{"compound": "Al2N3Sc", "space_group": "I-4m2, tetragonal", "system": "at a pressure of 5 GPa", "method": "r²SCAN", "volume [Å³/atom]": 11.4}
{"compound": "NiPdSrZn", "space_group": "R3m, rhombohedral", "method": "BEEF-vdW", "volume [Å³/atom]": 21.9}
{"compound": "FNSr2", "space_group": "R-3m, rhombohedral", "method": "PET-OMAD-S (machine-learned potential)", "volume [Å³/atom]": 18.4}
{"compound": "wolframite-type GaO4Ta", "system": "+2.4% (001) biaxial strain", "method": "GGA-PBEsol", "volume [Å³/atom]": 10.9}
{"compound": "NbW2Mo", "space_group": "F-43m", "method": "rSCAN", "volume [Å³/atom]": 16.2}
{"compound": "NbTiMo4", "space_group": "Cmmm", "method": "r²SCAN", "volume [Å³/atom]": 16.0}
{"compound": "GaSn", "space_group": "C2/m", "method": "SevenNet-l3i5 (machine-learned potential)", "remark": "doubtful", "volume [Å³/atom]": 23.9}
{"compound": "Hf2S2Se4W", "space_group": "C2, monoclinic", "method": "rVV10", "volume [Å³/atom]": 23.1}
{"compound": "BrClI2KRb", "space_group": "P1, triclinic", "method": "HISS", "volume [Å³/atom]": 42.6}
{"compound": "BaMg2As2", "space_group": "I4/mmm", "method": "PET-OMAD-S (machine-learned potential)", "volume [Å³/atom]": 25.2}
{"compound": "Ta2VC2", "space_group": "R-3m", "method": "r²SCAN", "volume [Å³/atom]": 11.9}
{"compound": "SnS2", "space_group": "Pbcn", "method": "vdW-DF3-opt2", "volume [Å³/atom]": 22.7}
{"compound": "CdCsLiS2", "space_group": "I-4m2, tetragonal", "method": "r²SCAN", "volume [Å³/atom]": 26.0}
{"compound": "In7P2As5", "space_group": "R3m", "method": "GGA-PBEsol", "volume [Å³/atom]": 27.4}
{"compound": "CGeSi2", "space_group": "I-42d, tetragonal", "method": "GGA-PBEsol", "volume [Å³/atom]": 14.8}
{"compound": "MnFe2Ni", "space_group": "I4/mmm", "system": "+1% biaxial strain in the (001) plane", "method": "MEAM (force field)", "volume [Å³/atom]": 11.9}